Au4In2Ge (P-1) | r²SCAN | theoretical band gap: 0.00 eV